DFT results

zinc-blende ZnS [F-43m], Na on Zn's site next to a vacancy of S, charge -1, atom: Na with 3 S at 2.63 Å and 3 Zn at 3.15 to 3.16 Å, part of the defect / HSE06 ΔSCF on r2SCAN geometries (remark: such values missed their lab check, which had only other elements) / Na 1s core-level shift with respect to Na_Zn in the -1 charge state 0.83 eV
zinc-blende CdTe [F-43m], In on Cd's site next to Na on Cd's site, charge 0, atom: Na with 4 Te at 2.94 to 2.98 Å, part of the defect / HSE06 ΔSCF on r2SCAN geometries (remark: such values missed their lab check, which had only other elements) / Na 1s core-level shift with respect to Na_Cd in the -1 charge state 0.32 eV